compound  system  functional  remark  ²⁷Al principal hyperfine constant Aii (smallest in magnitude) [MHz]  intermediate-magnitude principal value of the ²⁷Al hyperfine tensor [MHz]  ²⁷Al principal hyperfine constant Aii (largest in magnitude) [MHz]
aluminum nitride (AlN)  Zr-B pair (Zr_Al–B_Al), charge 0, spin 1/2, about C1 symmetry, nucleus: Al with 4 N at 1.89 to 1.91 Å, 5.31 Å from the atom with the most spin  DFT-HSE06  the isotropic part lacks core polarization  12.2  12.2  14.4